* HCHO adsorbed on Mo(110) already carrying 1.7 C6H6 adsorbates per square nanometre, surface cell area 1.75 nm²: RPBE//rev-vdW-DF2 (remark: the same calculation in rev-vdW-DF2 missed its lab check on clean surfaces) adsorption energy (negative values indicate binding) -1.42 eV
* CF2C(OH)CHC(CF3)OH on Al/Cu-terminated η2-CuAl(001) (axis setting b < c < a): r2SCAN+rVV10//rev-vdW-DF2 (remark: the same calculation in rev-vdW-DF2 missed its lab check) adsorption energy (negative values indicate binding) -2.53 eV, E_form using H2O, CH4, HF and H2 gases as references 8.47 eV
* MoCl5 adsorbed on Si-terminated Mo3Si(110) precovered with 14.8 H per nm², 1.35 nm² cell: optB88-vdW//rev-vdW-DF2 (remark: the same calculation in rev-vdW-DF2 missed its lab check on clean surfaces; the layer rearranges into a higher form than its reference, and a lower one may exist) adsorption energy (negative values indicate binding) -3.03 eV
* N2 adsorbate on Ru(0001) predosed with 2.9 tmm per square nanometre, 1.02 nm² cell, tmm: trimethylenemethane: r2SCAN+rVV10//rev-vdW-DF2 (remark: the same calculation in rev-vdW-DF2 missed its lab check on clean surfaces) adsorption energy (negative values indicate binding) -0.57 eV, ΔΔE_ads vs. clean surface (positive = weaker binding) 0.27 eV
* NH3/RuAl(110) with mixed Al/Ru termination: RPBE//rev-vdW-DF2 (remark: the same calculation in rev-vdW-DF2 missed its lab check) adsorption energy (negative values indicate binding) -0.62 eV
* CH3 on the Si-terminated (112) surface of tetragonal MoSi2 bearing 4.0 PF3 species per nm², surface cell area 1.24 nm²: rev-vdW-DF2 (remark: this method missed its lab check on clean surfaces; the surface itself rearranges; the layer rearranges into a lower form than its reference; an adsorbed state may be short-lived; the layer has a lower arrangement that the search missed; the search may have missed a lower arrangement of the layer) adsorption energy (negative values indicate binding) -2.88 eV
* Al(CH2CHCH2)I2 adsorbate on Ni2Al3(10-11), Al-terminated: optB88-vdW//rev-vdW-DF2 (remark: the same calculation in rev-vdW-DF2 missed its lab check) adsorption energy (negative values indicate binding) -3.37 eV, ΔE_f [Al(s), CH4(g), HI(g), H2(g) reference] -2.16 eV
* AsH3 on a-Al2O3 with 7.2 F per nm², coverage 0.90 × 10¹⁴ cm⁻², molecular state: RPBE-D3//r2SCAN+rVV10 (remark: not checked against measurements; one small patch, and a learned potential made the glass; the surface is metastable, as it has a lower form) E_ads (negative for stable adsorption) -0.66 eV
* RuO4 on mono-Cl-terminated Ge(100)-(2×1), both dimer atoms carrying one Cl each, coverage 0.78 × 10¹⁴ cm⁻², molecular state: HSE06-D3//r2SCAN+rVV10 (remark: not checked against measurements; at best metastable, as a reacted form is lower in r2SCAN+rVV10; a bond of the surface opens) E_ads (negative for stable adsorption) -1.40 eV
* AlMe2(OiPr) adsorbed on chlorinated monoclinic HfO2(-111), with 2.3 terminal Cl and 6.9 bridging Cl per nm², coverage 0.76 × 10¹⁴ cm⁻², molecular state: HSE06-D3//r2SCAN+rVV10 (remark: not checked against measurements; counts from the monomer, though the vapour can be largely dimers) E_ads (negative for stable adsorption) -0.98 eV
* Rh(C2H4)2(C5H7O2) on Si-precovered Rh(211) (4.5 Si per nm²), 1.78 nm² cell, acac: acetylacetonate: RPBE//rev-vdW-DF2 (remark: the same calculation in rev-vdW-DF2 missed its lab check on clean surfaces) adsorption energy (negative values indicate binding) 0.09 eV
* atomic I on Si-terminated tetragonal WSi2(112) with 5.6 I per nm² preadsorbed, surface cell area 1.24 nm²: optB88-vdW//rev-vdW-DF2 (remark: the same calculation in rev-vdW-DF2 missed its lab check on clean surfaces; the surface itself rearranges; the layer rearranges into a higher form than its reference, and a lower one may exist; the layer has a lower arrangement that the search missed; may include a further rebuilding of the surface) adsorption energy (negative values indicate binding) -1.66 eV, ΔΔE_ads vs. clean surface (positive = weaker binding) 1.09 eV